| formula | space group | case | method | remark | result |
|---|---|---|---|---|---|
| α-Ge | - | H hopping between interstitial positions, path: the lowest for long-range travel, charge -1 | DFT (PBEsol) | - | migration energy barrier 0.44 eV |
| AlTiN$_2$ | I4$_1$/amd, no. 141 | Ag hopping between interstitial positions, ordered alloy | RPBE on r2SCAN geometries | not checked against measurements | E$_m$ (3D) 1.30 eV; solution energy at the highest saddle point, relative to bulk Ag 12.47 eV |
| Ca-doped monoclinic Hf$_{0.5}$Zr$_{0.5}$O$_2$ (P21/c) with Ca on 3.12% of cation sites and charge-compensating vacancies on 1.56% of O sites | - | +3% biaxial strain relative to the polar phase's (001) plane, lowest-energy orientation for this phase, one Zr$_{16}$Hf$_{15}$CaO$_{63}$ SQS cell | r2SCAN+rVV10 | - | mean Born charge of calcium 2.53 e; mean Born charge of hafnium 5.14 e; mean Born charge of zirconium 5.21 e; mean Born charge of oxygen -2.59 e |
| CsCl-type AlIr | - | - | rev-vdW-DF2 | - | Δ$_f$H at T = 298 K within the harmonic approximation -0.923 eV/atom |